Computed values

Task: estimate the optB86b-vdW result for monoclinic O49W18.
Answer: density of states within about 0.4 eV of the Fermi level 0.190 states/eV per atom

Q: What does SCAN+rVV10 give for NbPtS8Sn2 (space group P2/m)?
A: The density of states within about 0.4 eV of the Fermi level is 0.243 states/eV per atom.

Q: What does PBEsol give for Co2Cu3NiRu (space group Fmm2) (ordered I4mm structure with 40% unlike-atom pairs)?
A: The density of states within about 0.4 eV of the Fermi level is 0.962 states/eV per atom, the spin polarisation near the Fermi level is -28.23 %, the largest spin moment on one atom is 1.624 μB and the energy relative to the Amm2 order is -26.57 meV/atom.

Task: estimate the r2SCAN result for CrAu2 (space group Pnma) (remark: not the ground state).
Answer: density of states within about 0.4 eV of the Fermi level 0.549 states/eV per atom, spin polarisation near the Fermi level 42.86 %, shear modulus (Hill average) 32.96 GPa, Young's modulus (Hill average) 90.89 GPa, largest spin moment on one atom 3.924 μB and Poisson's ratio (Hill average) 0.379

Task: estimate the HSE06 result for Cu3Ni5Sn4Zr4 (space group P-43m) (same cell size and shape as Zr4Ni5Ag3Sn4).
Answer: density of states within about 0.4 eV of the Fermi level 0.261 states/eV per atom

Task: estimate the v2-sregTM result for CoMgNi3O8 (space group R-3m) ((11-20) biaxial strain, ε = +3%).
Answer: density of states within about 0.4 eV of the Fermi level 0.648 states/eV per atom

Task: estimate the HSE06 result for Mg4TeSeS10 (space group P-1) (at 3 GPa).
Answer: density of states within about 0.4 eV of the Fermi level 0.125 states/eV per atom

Task: estimate the r2SCAN result for RuCo3Si8 (space group Cmmm) (at 4 GPa).
Answer: density of states within about 0.4 eV of the Fermi level 0.372 states/eV per atom

Q: What does r2SCAN+D4 give for P4Te3 (space group R-3m)?
A: The density of states within about 0.4 eV of the Fermi level is 0.221 states/eV per atom.

Q: What does HSE06 give for TiCu3Al2 (space group P63/mmc)?
A: The density of states within about 0.4 eV of the Fermi level is 0.369 states/eV per atom.

Task: estimate the r2SCAN+SOC result for HfMo6P4 (space group P-6m2) (at 1.5 GPa).
Answer: density of states within about 0.4 eV of the Fermi level 0.621 states/eV per atom

Task: estimate the rev-vdW-DF2 result for Mn2Ga2S5 (space group P63/mmc) (remark: not the ground state).
Answer: density of states within about 0.4 eV of the Fermi level 0.391 states/eV per atom, spin polarisation near the Fermi level 14.93 % and largest spin moment on one atom 3.760 μB

Task: estimate the PBEsol result for FeN (space group I4/mmm).
Answer: density of states within about 0.4 eV of the Fermi level 1.148 states/eV per atom and largest spin moment on one atom 2.047 μB

Q: What does PBEsol give for La4Sn3 (space group R-3)?
A: The density of states within about 0.4 eV of the Fermi level is 0.894 states/eV per atom, the shear modulus (Hill average) is 19.90 GPa, the Young's modulus (Hill average) is 52.31 GPa, the elastic constant C11 is 76.58 GPa, the elastic constant C12 is 38.89 GPa and the elastic constant C13 is 36.90 GPa.

Task: estimate the WC result for Au3InSb2 (space group Cmcm) (+1% axial strain in the [100] direction).
Answer: density of states within about 0.4 eV of the Fermi level 0.377 states/eV per atom

Task: estimate the r2SCAN result for Hf6InPbZn4 (space group I4/mmm) ((001) biaxial strain, ε = +3%).
Answer: density of states within about 0.4 eV of the Fermi level 0.709 states/eV per atom and mean in-plane stress, positive in tension 3.376 GPa

Q: What does r2SCAN give for Ag12BiPbSn2 (space group I4/mmm)?
A: The density of states within about 0.4 eV of the Fermi level is 0.282 states/eV per atom.

Task: estimate the rev-vdW-DF2 result for Cu3W13 (space group Amm2).
Answer: density of states within about 0.4 eV of the Fermi level 0.726 states/eV per atom

Q: What does r2SCAN give for IrCo3Ni (space group Imm2)?
A: The density of states within about 0.4 eV of the Fermi level is 1.040 states/eV per atom and the largest spin moment on one atom is 1.944 μB.

Q: What does LDA give for Co10Mn8NiPd (space group I4/mmm)?
A: The density of states within about 0.4 eV of the Fermi level is 1.327 states/eV per atom, the spin polarisation near the Fermi level is 20.51 % and the largest spin moment on one atom is 2.464 μB.

Task: estimate the LDA result for CoNi4PtW6 (space group Amm2) ((100) biaxial strain, ε = -3%).
Answer: density of states within about 0.4 eV of the Fermi level 0.803 states/eV per atom

Task: estimate the r2SCAN result for Cu2O6Sn3Zn (space group P4mm).
Answer: density of states within about 0.4 eV of the Fermi level 0.233 states/eV per atom

Task: estimate the PBEsol result for AlFe5Ti6 (space group Immm).
Answer: density of states within about 0.4 eV of the Fermi level 0.846 states/eV per atom

Task: estimate the HSE06 result for W4AgRhAl6 (space group P-3m1).
Answer: density of states within about 0.4 eV of the Fermi level 0.259 states/eV per atom